PET-OMAD-S (machine-learned potential) gives AlH3 (R-3c, no. 167) a C44 of 17.27 GPa, a polycrystalline Poisson's ratio ν (Hill average) of 0.221, an aggregate compressional wave velocity V_P of 6.482 km s⁻¹, an aggregate shear-wave velocity V_S of 3.878 km s⁻¹ and a θ_D from the mean sound velocity of 637.7 K.
MACE-MPA-0 (machine-learned potential) predicts that NiCuAl (P3m1) has a C44 of 50.80 GPa, a polycrystalline Poisson's ratio ν (Hill average) of 0.335, an aggregate compressional wave velocity V_P of 5.424 km s⁻¹, an aggregate shear-wave velocity V_S of 2.699 km s⁻¹ and a θ_D from the mean sound velocity of 389.2 K.
PET-OMAD-S (machine-learned potential) gives TaReMoP3 (P-6, no. 174) a C44 of 174.9 GPa, a polycrystalline Poisson's ratio ν (Hill average) of 0.294, an aggregate compressional wave velocity V_P of 5.836 km s⁻¹, an aggregate shear-wave velocity V_S of 3.153 km s⁻¹ and a θ_D from the mean sound velocity of 430.8 K.
MACE-MPA-0 (machine-learned potential) predicts that HfSiS4 (I4_1/amd, no. 141) has a C44 of 40.58 GPa, a polycrystalline Poisson's ratio ν (Hill average) of 0.333, an aggregate compressional wave velocity V_P of 5.242 km s⁻¹, an aggregate shear-wave velocity V_S of 2.621 km s⁻¹ and a θ_D from the mean sound velocity of 316.5 K.